DFT results

* (110)-oriented ZrW4Mo5 surface in P4/mmm, no. 123, thickness t = 6.7 Å: PET-MAD-S 1.6 (machine-learned potential) specific surface energy 3.04 J m⁻²
* ScWO4 in Cmmm, (010) surface, 13.9 Å film: DFT-r2SCAN specific surface energy 0.76 J m⁻²
* (11-20)-oriented CdAlAsSe surface in R3m, no. 160, thickness t = 4.1 Å: DFT-PBEsol specific surface energy 0.45 J m⁻²
* (110)-oriented Pb3Sn3SeTe5 surface in P2/m, no. 10, thickness t = 3.9 Å: MS2 (remark: doubtful: it includes the strain energy of another functional's geometry) specific surface energy 0.50 J m⁻²
* (010)-oriented TiNbNi surface in Ima2, no. 46, thickness t = 6.1 Å: DFT-r2SCAN specific surface energy 2.43 J m⁻²
* (110)-oriented Cu8Sn surface in I4/mmm, no. 139, thickness t = 11.0 Å: SevenNet-l3i5 (machine-learned potential) specific surface energy 1.65 J m⁻²
* (101)-oriented PtIn2 surface in I4/mcm, no. 140, thickness t = 4.2 Å: DFT-HSE06 (remark: doubtful: it includes the strain energy of another functional's geometry) specific surface energy 0.79 J m⁻²
* TiCuAl2 in R-3m, (11-20) surface, 4.2 Å film: EAM (force field) specific surface energy 1.39 J m⁻²